Computed values

Formula; Symmetry; Case; Theory; Remark; Result
amorphous ZrO2; -; one H2 molecule; transition-state theory on r²SCAN on r²SCAN+rVV10 geometries; "not checked against measurements; a learned potential made the glass; for the intact gas, which may also react with the glass; uncertain by an order of magnitude or more; a real film may be far more permeable; in some cells the gas reacts beyond the saddle, or a lower path may be missing"; "log10 of the permeability in mol/(m s Pa) (dilute gas, 25 °C, median over 5 cells) -52.2; log10 of the permeability in mol/(m s Pa) (dilute gas, 200 °C, median over 5 cells) -38.0; log10 of the permeability in mol/(m s Pa) (dilute gas, 400 °C, median over 5 cells) -30.8"
cation-codoped polar orthorhombic HfO₂ containing La (3.12% of cation sites) and Nb (3.12% of cation sites); -; mechanically free, single SQS configuration Hf₃₀LaNbO₆₄, uniform polarization flip, spacer layers turn polar and polar layers turn into spacers; r²SCAN; "the same calculation in r2SCAN+rVV10 missed its lab check; another path to the same state is lower; real films switch at far lower fields"; "intrinsic coercive field from the path's steepest slope (forward) 16.3 MV/cm; intrinsic coercive field from the path's steepest slope (backward) 13.4 MV/cm"
gas-phase dissociation SeMeCl → SeMe + Cl; -; -; PBE0-D3(BJ)//ωB97X-D3(BJ); not checked against measurements; bond dissociation energy at 0 K 2.66 eV
amorphous HfO₂ with 6.7 OH/nm²; -; "reaction O-[C3H9Si]* + Hf(OtBu)4 → O-Hf(OtBu)3* + [C3H9Si]OtBu (Hf(OtBu)4 = tetrakis(tert-butoxo)hafnium) at a full inhibitor layer of (dimethylamino)trimethylsilane (bound by SiMe3(NMe2) + H* → SiC3H9* + C2H7N; 2.5 per nm²), less one molecule per cell,, 1.19 nm² surface unit cell"; r²SCAN+rVV10; "not checked against measurements; one patch of a glass that a learned potential made"; reaction energy (from the separated reactants to the adsorbed products) -0.73 eV
the gas-phase ligand exchange ScBr3 + AlCl3 → ScBr2Cl + AlBrCl2; -; -; collision-limit rate theory on ωB97M-V//ωB97X-D3(BJ); "not checked against measurements; no saddle was found, and the real rate may be far lower; the pair may be trapped as a complex"; "log10 of an upper bound on the rate constant in cm³ molecule⁻¹ s⁻¹ (100 °C, high-pressure limit) -9.7; log10 of an upper bound on the rate constant in cm³ molecule⁻¹ s⁻¹ (200 °C, high-pressure limit) -9.6; log10 of an upper bound on the rate constant in cm³ molecule⁻¹ s⁻¹ (300 °C, high-pressure limit) -9.6; log10 of an upper bound on the rate constant in cm³ molecule⁻¹ s⁻¹ (400 °C, high-pressure limit) -9.6"
Hf₀.₅Zr₀.₅O₂ (polar orthorhombic Pca2₁) doped with Y on 18.8% of the cation sublattice and charge-balanced by vacancies on 4.69% of O sites; -; fully relaxed, single Hf₁₃Zr₁₃Y₆O₆₁ SQS; r²SCAN+rVV10; "the polar phase is strongly distorted; a more distorted form of the stress-free polar phase is lower"; "mean Bader charge of Y 2.24 e; mean Bader charge of Hf 2.71 e; mean Bader charge of Zr 2.68 e; mean Bader charge of O -1.37 e"
SiH3 adsorbed on Ni/Si-terminated NiSi(111) precovered with 0.6 iPr-dad per nm²; -; 1.54 nm² cell, iPr-dad: 1,4-diisopropyl-1,4-diazabutadiene; RPBE//rev-vdW-DF2; the same calculation in rev-vdW-DF2 missed its lab check on clean surfaces; formation energy (against SiH4(g) and H2(g)) -0.54 eV
[Ru(OH)₂(H₂O)₄]+ in aqueous media; -; octahedral coordination, spin doublet; B3LYP-D4/C-PCM with no outer waters; -; highest harmonic wavenumber 3808 cm-1
pair of neutral Ba and Bi atoms in vacuum; -; lowest-energy state found, with respect to the isolated atoms; scalar-relativistic LDA; "not checked against measurements; lacks spin-orbit coupling, which matters here"; "interaction energy (2 Å apart) 8.442 eV; interaction energy (2.2 Å apart) 2.677 eV; interaction energy (2.4 Å apart) -0.196 eV; interaction energy (2.6 Å apart) -1.479 eV; interaction energy (2.8 Å apart) -1.900 eV"
excess oxygen atom in a-Ta₇₅Si₂₅; -; single supercell, highest TS on the easiest percolation path, d(Ta) = 1.95, 2.00, 2.07 Å, w/o ZPE; r²SCAN; "not checked against measurements; the glass itself settled at a site, which makes this unsure; for H in metallic glasses such barriers are mostly above the measured ones; a learned potential made the glass"; activation energy of diffusion 2.02 eV
aqueous reaction Zr(OH)₃-OSi(OH)₃ + H₃PO₄ (Zr–O cleavage, Zr silicate cluster model); -; explicit solvation by 3 further H2O, 1 mol dm⁻³ etchant, mechanism in which the metal first coordinates the new ligand; PBE0-D3(BJ)/SMD//B3LYP-D4; "this method missed its lab check; the metal has fewer neighbors than in many solids, so may react far more easily than its film; the metal may hold too few waters; ωB97M-V's barriers on metals are below measured ones; forms with a further bridge, which can be much lower, were left out"; "Gibbs energy barrier at 25 °C (largest rise from the reactants or any minimum reached first) 48.9 kJ/mol; log10 of the Eyring rate per bond in s⁻¹ (25 °C, 1 mol/L of etchant) 4.2"
MoO₂Br₂ on Br/Mo(110) at an Br precoverage of 3.6 atoms/nm²; -; 1.12 nm² surface supercell; optB88-vdW//rev-vdW-DF2; "the same calculation in rev-vdW-DF2 missed its lab check on clean surfaces; the layer rearranges into a higher form than its reference, and a lower one may exist; it may split as it lands"; "adsorption energy (negative if bound) -4.77 eV; change in adsorption energy from the clean surface (positive if weaker) 0.60 eV"
Ru on Cu(100) in pseudomorphic registry; -; -; rev-vdW-DF2; the same calculation in r2SCAN+rVV10 missed its lab check on wetting; "energy per atom to add monolayer 1 from the unstrained bulk metal (negative if it wets) 1.03 eV; energy per atom to add monolayer 2 from the unstrained bulk metal 0.36 eV; energy per atom to add monolayer 3 from the unstrained bulk metal 0.29 eV; change in surface energy from the first monolayer, against the bulk metal 2.54 J/m²; binding energy per atom of the first monolayer against free atoms (positive if bound) 6.13 eV; energy per atom to bury the first monolayer under the substrate's top layer -0.26 eV"
H atom transfer from adsorbed AlH₃F to the Al-terminated Al₃Ta(110) surface, leaving AlH₂F*; -; -; harmonic transition-state theory on r²SCAN+rVV10//rev-vdW-DF2; "the same calculation in rev-vdW-DF2 missed its lab check on barriers; only an estimate, as no saddle converged"; "log10 of the forward rate constant in s⁻¹ (200 °C) 12.5; log10 of the forward rate constant in s⁻¹ (300 °C) 12.8; log10 of the forward rate constant in s⁻¹ (400 °C) 13.0; log10 of the backward rate constant in s⁻¹ (300 °C, per site at unit coverages) 13.1"
pair of neutral Ba and Re atoms in vacuum; -; lowest-energy state found, with respect to the isolated atoms; scalar-relativistic CCSD(T); "not checked against measurements; lacks spin-orbit coupling, which matters here"; "interaction energy (1.2 Å apart) 134.5 eV; interaction energy (1.3 Å apart) 87.09 eV; interaction energy (1.4 Å apart) 56.24 eV; interaction energy (1.5 Å apart) 35.75 eV; interaction energy (1.6 Å apart) 22.41 eV; interaction energy (1.8 Å apart) 8.247 eV"
pair of neutral Mn and Pt atoms in vacuum; -; lowest-energy state found, with respect to the isolated atoms; scalar-relativistic CCSD(T); not checked against measurements; "interaction energy (0.3 Å apart) 10703.7 eV; interaction energy (0.35 Å apart) 7102.9 eV; interaction energy (0.9 Å apart) 244.3 eV"
cubic In₂O₃; -; substitutional As impurity at the O site, q = +1; r²SCAN; such values missed their lab check, which had only other elements; "initial-state In 3d binding-energy shift from the perfect crystal (one atom 2.4 Å from the defect's centre) 0.71 eV; initial-state In 3d binding-energy shift from the perfect crystal (one atom 2.6 Å from the defect's centre, the lower in value of 2 sorts there) 0.38 eV; initial-state In 3d binding-energy shift from the perfect crystal (one atom 2.6 Å from the defect's centre, the higher in value of 2 sorts there) 0.47 eV; initial-state In 3d binding-energy shift from the perfect crystal (one atom 3.2 Å from the defect's centre) 0.81 eV; initial-state In 3d binding-energy shift from the perfect crystal (one atom 3.3 Å from the defect's centre) 0.40 eV; initial-state In 3d binding-energy shift from the perfect crystal (one atom 3.4 Å from the defect's centre) 0.32 eV"
gas-phase dissociation SiH3Me → SiH2Me + H; -; -; r²SCAN-D4//ωB97X-D3(BJ); not checked against measurements; bond dissociation energy at 0 K 3.74 eV
gas-phase ion-pair formation e⁻ + SiMe(NMe2)2 → Si(NMe2)2⁺ + CH3⁻ + e⁻; -; -; B2GP-PLYP-D3(BJ)//ωB97X-D3(BJ); not checked against measurements; thermochemical threshold energy at 0 K 9.13 eV
A-type La₂O₃; -; pair made of H at an interstitial site and a missing O atom, charge -2, spin 3/2, on the O site with 4 La at a mean 2.39 Å, about C3v symmetry, nucleus: La with 6 O at 2.41 to 2.78 Å, with the most spin; PBEsol on HSE06 geometries; "hardly checked against measurements for such a metal; the ground state is unsure; the orbital term is left out, and may be large; the isotropic part lacks core polarization"; "isotropic ¹³⁹La hyperfine coupling a 178 MHz; axial ¹³⁹La hyperfine coupling b (A∥ = a + 2b) 4.77 MHz"
H_i defect in amorphous In-Ga-Zn oxide, cation ratio In:Ga:Zn = 5:1:3; -; number of atoms: 168, sample index: 1; r²SCAN + transition-state theory; "a learned potential made the glass; not checked against measurements"; "ratio of the proton's diffusivity to the deuteron's (at 100 °C) 1.5; ratio of the proton's diffusivity to the deuteron's (at 200 °C) 1.5; ratio of the proton's diffusivity to the deuteron's (at 300 °C) 1.5; ratio of the proton's diffusivity to the deuteron's (at 400 °C) 1.4"
initially clean rutile TiO₂(110) with 7.8 adsorbed HBr molecules per nm²; -; surface unit cell of 1.15 nm²; HSE06//r²SCAN+rVV10; sensitive to the slab's thickness; shift of the vacuum level from the unmodified surface (against the potential deep in the slab) 1.25 eV
wurtzite Al₀.₆₇Sc₀.₃₃N co-doped with Ca (8.33% of cation sites) and Si (8.33% of cation sites); -; fully relaxed, single Al₂₄Sc₁₆Si₄Ca₄N₄₈ SQS; HSE; -; "static permittivity perpendicular to c (at fixed strain) 9.83; static permittivity along c (at fixed strain) 13.36"
TaF₃ adsorbed on (10-11)-oriented ε-TaN terminated by nitrogen atoms; -; -; rev-vdW-DF2; -; "shortest bond from adsorbate Ta to surface N 1.99 Å; shortest bond from adsorbate Ta to surface Ta 2.85 Å; shortest bond from adsorbate F to surface Ta 2.06 Å; longest Ta-F bond length within the adsorbate 2.13 Å"
amorphous InGaZnO₄ quenched at 270 K/ps; -; "In atom (bonded to 5 O; 3.31 Å from the defect) at an O vacancy (charge +2; the missing O was bonded to 1 In, 1 Ga and 1 Zn; nearest metals Zn at 2.0 Å, In at 2.3 Å, Ga at 2.5 Å, Zn at 3.1 Å and In at 3.3 Å)"; LAK on r²SCAN geometries; "such values missed their lab check, which had only other elements; a learned potential made the glass; the sign means little, as η is near 1"; quadrupole coupling C_Q of ¹¹⁵In -152 MHz
MgO; Fm-3m, cubic; vacancy-mediated N diffusion on the O sublattice, path: the lowest for long-range travel, charge +1; HSE; "a rival form or path lies close; not checked against measurements"; "migration volume (positive if pressure raises the barrier) 3.2 Å³; slope of the migration barrier with tensile biaxial strain in the (001) plane (minimum over orientations) -107 meV/%; slope of the migration barrier with tensile biaxial strain in the (001) plane (maximum over orientations) -14 meV/%; slope of the migration barrier with tensile strain under uniaxial stress along [110] (minimum over orientations) -184 meV/%; slope of the migration barrier with tensile strain under uniaxial stress along [110] (maximum over orientations) 82 meV/%"
HfSi; Pnma, orthorhombic; (1 1 1) surface, outer planes as cut: Si/Si/Hf/Si at depths of 0.0/0.4/1.0/1.2 Å, axes: 6.9 × 3.8 × 5.2 Å; r²SCAN+rVV10//rev-vdW-DF2; not checked against measurements; surface energy (at mid-range chemical potentials) 2.09 J/m²
electron-impact ion-pair formation from gas-phase SiH₃(NSi₂H₆) giving SiH₂(NSi₂H₆)⁺ and H⁻; -; -; CCSD(T)//ωB97X-D3(BJ); not checked against measurements; thermochemical threshold energy at 0 K 9.74 eV
charge-compensated wurtzite GaN with 2.08% of the cation sites and 2.08% of the N sites vacant; -; stress-free conditions, Ga₄₇N₄₇ computational cell, concerted polarization reversal of the whole cell via the layered hexagonal geometry; DFT-LDA; not checked against measurements; "switching barrier 414.0 meV per formula unit; energy of the reversed state relative to the start, with the dopants left in place -0.1 meV per formula unit"
electron-attachment-induced fragmentation of vapor-phase OCH₃ into CH₃⁻ and neutral O; -; parent molecule: methoxy radical; B2GP-PLYP-D3(BJ)//ωB97X-D3(BJ); not checked against measurements; thermochemical threshold energy at 0 K 3.78 eV
gas-phase electron-impact dissociative ionization RuH₂F + e⁻ → RuH₂⁺ (rearranged) + F + 2e⁻; -; -; ωB97M-V//ωB97X-D3(BJ); "not checked against measurements; a species has a lower, rearranged form"; thermochemical threshold energy at 0 K 11.51 eV
Cu2O(100) with 5.6 bridging OH per nm² (a model of copper's native oxide), carrying the product of Mo(CO)6 → Mo(CO)5* + CO; -; reaction Mo(CO)5* + H2 → Mo(CO)5(H2) (which leaves the surface), 1.43 nm² surface unit cell; r²SCAN+rVV10; -; length of the new Mo-H bond in the product 1.97 Å